Computed values

- cyclo[C(C(C)(CH₃))CHCHC(CH₃)CHCH](ads) on Ru(0001): rev-vdW-DF2 nearest surface Ru distance from adsorbate C 2.02 Å, longest C–C bond in the adsorbed species 1.51 Å